Calculated properties

[ωB97M-V//ωB97X-D3(BJ)] gaseous RuHCl2I(CO)2: ΔE(singlet → triplet) = 24.3 kJ/mol